With PET-MAD-S 1.6 (machine-learned potential), we obtain for Na3Pb2 (space group Cmmm) a lowest optical phonon frequency at Γ (imaginary shown as negative) of 22.71 cm^-1.

Calculations on RuNiAl3 (space group I4mm) with PBE yield a lowest optical phonon frequency at Γ (imaginary shown as negative) of 149.8 cm^-1.

Calculations on AuCuAl4 (space group I422) with PET-OMAD-S (machine-learned potential) yield a lowest optical phonon frequency at Γ (imaginary shown as negative) of 79.03 cm^-1.

With MACE-MPA-0 (machine-learned potential), we obtain for Ta4V (space group Fmmm) a lowest optical phonon frequency at Γ (imaginary shown as negative) of 48.85 cm^-1.

With PBEsol, we obtain for InGaBi2 (space group P3m1) a lowest optical phonon frequency at Γ (imaginary shown as negative) of 19.97 cm^-1.

With EAM (force field), we obtain for TiCuAl2 (space group Imm2) (remark: doubtful: it relaxed to a cell whose proportions differ from the given one's by over 8%) a lowest optical phonon frequency at Γ (imaginary shown as negative) of 89.59 cm^-1.

Calculations on Ta2Ga3 (space group P4/m) with PET-MAD-S 1.6 (machine-learned potential) yield a lowest optical phonon frequency at Γ (imaginary shown as negative) of 84.39 cm^-1.

Calculations on Fe3CoNi3 (space group Imm2) with MACE-MPA-0 (machine-learned potential) yield a lowest optical phonon frequency at Γ (imaginary shown as negative) of 64.00 cm^-1.

With MEAM (force field), we obtain for TiNiAl4 (space group Amm2) a lowest optical phonon frequency at Γ (imaginary shown as negative) of 143.5 cm^-1.

Calculations on In2AlPAs2 (space group Cm) with PBE yield a lowest optical phonon frequency at Γ (imaginary shown as negative) of 59.37 cm^-1.

Calculations on MnFe5 (space group P2/m) with MEAM (force field) yield a lowest optical phonon frequency at Γ (imaginary shown as negative) of 108.5 cm^-1.

Calculations on Pb5SSe4 (space group Immm) with PBE yield a lowest optical phonon frequency at Γ (imaginary shown as negative) of -35.86 cm^-1.

With PET-OMAD-S (machine-learned potential), we obtain for InBNSb (space group P3m1) a lowest optical phonon frequency at Γ (imaginary shown as negative) of 67.70 cm^-1.

With SevenNet-0 (machine-learned potential), we obtain for RuCoSi2 (space group P4/mmm) a lowest optical phonon frequency at Γ (imaginary shown as negative) of 59.69 cm^-1.

With PET-OMAD-S (machine-learned potential), we obtain for TiVW2N2 (space group Imm2) a lowest optical phonon frequency at Γ (imaginary shown as negative) of 128.2 cm^-1.

Calculations on Al4P3As (space group R3m) with MACE-MPA-0 (machine-learned potential) yield a lowest optical phonon frequency at Γ (imaginary shown as negative) of 73.47 cm^-1.